DFT results

Sc-Ag-Zn compound ScAgZn4 (space group P6_3mc, #186)
functional: r²SCAN-L
remark: doubtful: it includes the strain energy of another functional's geometry
ΔE_mix vs. P63/mmc ScZn2 and P63/mmc AgZn2: -7.292 meV/atom